low-cristobalite SiO<sub>2</sub> (101) facet terminated by single silanols at 4.9/nm², C atom (in a molecule with no bond to the surface; bonded to 3 H and C; one of 2 alike) of intact adsorbed SiMe3(NEt2), at a coverage of 0.61/nm²; PBEsol ΔSCF on r2SCAN+rVV10 geometries (remark: its lab check passed, but had no case like this); core-level C 1s binding energy (from the vacuum level of the adsorbate-free surface, calibrated to one measured line): 290.19 eV
HfO<sub>2</sub>(-111) (monoclinic, hydroxylated, 2.3 terminal OH nm⁻² + 2.3 bridging OH nm⁻²), C atom (in C12H14Hf; bonded to 3 C and Hf; C-C 1.41 to 1.49 Å, C-Hf 2.61 Å) of the adsorbed product of the step O-H* + O-Hf(MeCp)2(OMe)* → (O)2Hf(MeCp)2* + MeOH (earlier: Hf(MeCp)2Me(OMe) binds at O-H and loses Me as CH4), at a coverage of 0.76/nm²; HSE06 ΔSCF on r2SCAN+rVV10 geometries (remark: its lab check passed, but had no case like this; the product may have lower forms); core-level C 1s binding energy (from the vacuum level of the adsorbate-free surface, calibrated to one measured line): 290.22 eV